{"formula": "GaN", "case": "F_N–Fe_Ga pair, charge +2, spin 5/2, about Cs symmetry, nucleus: Ga with 4 N at 1.93 to 1.96 Å, 3.2 Å from the atom with the most spin, mean of 2 alike, the higher in isotropic coupling's size of 2 such", "xc": "PBEsol on HSE06 geometries", "remark": "the isotropic part lacks core polarization", "isotropic ⁶⁹Ga hyperfine coupling a [MHz]": 11.3, "axial ⁶⁹Ga hyperfine coupling b (A∥ = a + 2b) [MHz]": 1.64}
{"formula": "zinc-blende GaP", "sg": "F-43m", "case": "Cd on Ga's site next to Zn on Ga's site, charge -1, spin 1/2, about Cs symmetry, nucleus: Ga with 4 P at 2.31 to 2.37 Å, 2.31 Å from the atom with the most spin, mean of 2 alike", "xc": "HSE06", "remark": "the isotropic part lacks core polarization", "isotropic ⁶⁹Ga hyperfine coupling a [MHz]": -45.6, "axial ⁶⁹Ga hyperfine coupling b (A∥ = a + 2b) [MHz]": -1.02}
{"formula": "AsGa", "case": "Fe_i defect, charge +1, spin 3/2, about C3v symmetry, nucleus: Ga with 4 As at 2.39 to 2.50 Å and 1 Fe at 2.62 Å, 2.62 Å from the atom with the most spin", "xc": "PBEsol on HSE06 geometries", "remark": "the isotropic part lacks core polarization", "isotropic ⁶⁹Ga hyperfine coupling a [MHz]": -16.0, "axial ⁶⁹Ga hyperfine coupling b (A∥ = a + 2b) [MHz]": -0.67}
{"formula": "β-Ga2O3", "case": "In_Ga–Zn_Ga pair, charge 0, spin 1/2, on the Ga site with 4 O at a mean 1.84 Å and the Ga site with 6 O at a mean 2.00 Å, about Cs symmetry, nucleus: Ga with 6 O at 1.92 to 2.08 Å, 2.05 Å from the atom with the most spin, mean of 2 alike", "xc": "r²SCAN on HSE06 geometries", "remark": "the isotropic part lacks core polarization; in a test radical the isotropic part was over 25% off the all-electron value", "isotropic ⁶⁹Ga hyperfine coupling a [MHz]": -50.2, "axial ⁶⁹Ga hyperfine coupling b (A∥ = a + 2b) [MHz]": -0.91}
{"formula": "GaInO4Zn", "sg": "P2/m", "case": "N_O–N_O pair, Ga and Zn ordered in rows, charge -1, spin 1/2, on the O site with 2 Ga and 2 Zn at a mean 2.03 Å and the O site with 2 Ga and 2 Zn at a mean 2.03 Å, about C1 symmetry, nucleus: Ga with 4 O at 1.87 to 2.19 Å and 1 N at 1.91 Å, 1.91 Å from the atom with the most spin", "xc": "HSE06", "remark": "the isotropic part lacks core polarization", "isotropic ⁶⁹Ga hyperfine coupling a [MHz]": -129, "axial ⁶⁹Ga hyperfine coupling b (A∥ = a + 2b) [MHz]": 1.70}
{"formula": "rutile GeO2", "sg": "P42/mnm", "case": "Ga on Ge's site, charge 0, spin 1/2, about Cs symmetry, nucleus: Ga with 6 O at 1.88 to 2.06 Å, part of the defect, 2.06 Å from the atom with the most spin", "xc": "DD-PBE0 on HSE06 geometries", "remark": "the isotropic part lacks core polarization", "isotropic ⁶⁹Ga hyperfine coupling a [MHz]": -32.9, "axial ⁶⁹Ga hyperfine coupling b (A∥ = a + 2b) [MHz]": -0.51}
{"formula": "alpha-Al2O3", "sg": "R-3c", "case": "Ga on Al's site next to Mg on Al's site, charge +2, spin 3/2, about C1 symmetry, nucleus: Ga with 6 O at 1.87 to 2.08 Å, part of the defect, 4.92 Å from the atom with the most spin", "xc": "PBEsol on HSE06 geometries", "remark": "the isotropic part lacks core polarization", "isotropic ⁶⁹Ga hyperfine coupling a [MHz]": -4.24, "axial ⁶⁹Ga hyperfine coupling b (A∥ = a + 2b) [MHz]": 0.51}